At the DFT-PBE level, a Ni substitutional on Co (Ni_Co) (site 1 of 2) in ordered W0.5Mo0.5Co3 (space group P-6m2) (16.7% Ni) shows a unit cell dimension a of 5.115 Å, a unit cell dimension c of 4.093 Å, an avg. dopant–NN distance (12 neighbors) of 2.538 Å and an atomic volume change ΔΩ/Ω0 of 0.386 %. According to DFT-PBE, TiMoP2 (space group Imm2) has a unit cell dimension a of 3.207 Å, a unit-cell edge length b of 3.311 Å, a unit cell dimension c of 11.15 Å, a mass density of 5.772 g/cm^3, a nearest-neighbor distance averaged over all atoms of 2.466 Å and a minimum atomic pair distance r_min of 2.449 Å. According to DFT (r2SCAN), rock-salt NaCl has a unit cell dimension a of 5.586 Å, a mass density of 2.227 g/cm^3, a nearest-neighbor distance averaged over all atoms of 2.793 Å and a minimum atomic pair distance r_min of 2.793 Å. Measurements on it find a = 5.63 Å (NaCl type, 298 K) and a density of 2.165 g/cm³ (printed as relative density). According to rev-vdW-DF2, N substituting for S in WSTe (space group P-6m2) (1 in 8) has a unit cell dimension a of 3.315 Å, a unit cell dimension c of 13.26 Å, an avg. dopant–NN distance (3 neighbors) of 2.050 Å and an atomic volume change ΔΩ/Ω0 of -1.695 %.